Calculated properties

At the HSEsol level, CO2 (Pa-3) (at 2 GPa) shows a calculated bandgap of 8.67 eV. According to HSEsol, Ga4MnPt5 (P4/mmm) has a calculated bandgap of 0.00 eV. According to MN15-L, S4SnTe2Ti2 (Cm) has a calculated bandgap of 0.00 eV. According to DD-RSH-CAM+SOC, C6H14N2Te10 (P-1) has a calculated bandgap of 1.63 eV.